First-principles data

We ran HSE06 (partly with r²SCAN force constants) + T-matrix and Boltzmann transport on Au on Si's site in 4H-SiC (P63mc) (4H polytype, hexagonal (h) Si site, neutral, 3 unpaired electrons, 1e20 defects/cm³, 300 K, relaxation-time approximation) (remark: the same calculation in r2SCAN missed its lab check; leaves out scattering by the defect's spin or reorientation; from a small supercell, whose images affect the defect strongly) and found that its frequency below which phonons contribute 50% of κL is 6.1 THz and its mean free path below which phonons carry 50% of the heat is 110 nm.